Calculated properties

## ordered Ge₁.₅Si₁.₅N₄ (Pm), aluminum-on-germanium substitution (site 3 of 3), 1 out of 6
DFT (PBE) results
cell parameter a: 7.920 Å
cell length b: 3.025 Å
unit-cell parameter c: 7.940 Å
⟨d⟩ from the doped site to its 4 NNs: 1.841 Å
per-atom volume change ΔV/V_0: 0.159 %

## ordered Ga₀.₅Al₀.₅N (P3m1), tin-on-aluminum substitution (site 2 of 2), 1 out of 8
DFT (PBEsol) results
cell parameter a: 3.178 Å
unit-cell parameter c: 10.33 Å
⟨d⟩ from the doped site to its 4 NNs: 2.107 Å
per-atom volume change ΔV/V_0: 3.484 %

## ordered Cd₀.₂Zn₀.₈Se (R3m), arsenic-on-selenium substitution (site 2 of 5), doped with 20% arsenic
DFT (PBE) results
cell parameter a: 4.077 Å
unit-cell parameter c: 51.44 Å
⟨d⟩ from the doped site to its 4 NNs: 2.504 Å
per-atom volume change ΔV/V_0: -0.380 %

## B2 RuTi (Pm3̄m)
r2SCAN meta-GGA results
cell parameter a: 3.070 Å
density: 8.549 g/cm³
mean nearest-neighbor separation: 2.659 Å
smallest interatomic separation: 2.659 Å
experiment: a = 3.06 Å (CsCl type)

## TiPd2Zn (P4/mmm), Mn substituting for Ti, 12.5% Mn
DFT (PBEsol) results
cell parameter a: 3.203 Å
unit-cell parameter c: 5.644 Å
⟨d⟩ from the doped site to its 10 NNs: 2.725 Å
per-atom volume change ΔV/V_0: -0.461 %

## ordered Cd₀.₅Zn₀.₅O (P3m1), nitrogen-on-oxygen substitution (next to 3 Cd and 1 Zn), (0001) biaxial strain ε_∥ = -2.4% (ordered-cell indexing), 25% N
DFT (PBEsol) results
cell parameter a: 3.292 Å
unit-cell parameter c: 5.798 Å
⟨d⟩ from the doped site to its 4 NNs: 2.104 Å
per-atom volume change ΔV/V_0: 0.691 %

## EuZn₂PAs (P3m1)
DFT (PBEsol) results
cell parameter a: 4.096 Å
unit-cell parameter c: 6.805 Å
density: 6.527 g/cm³
mean nearest-neighbor separation: 2.558 Å
smallest interatomic separation: 2.448 Å

## NiAs-type SnCu
DFT (PBEsol) results
cell parameter a: 4.119 Å
unit-cell parameter c: 4.987 Å
density: 8.259 g/cm³
mean nearest-neighbor separation: 2.589 Å
smallest interatomic separation: 2.494 Å
experiment: a = 4.198, c = 5.096 Å (NiAs type, 298 K)